ordered AlSb0.75As0.25 (space group P2_1)
functional: DFT-LDA
remark: doubtful: it includes the strain energy of another functional's geometry
mixing energy relative to AlAs and AlSb in the Pa-3 structure: 15.45 meV atom⁻¹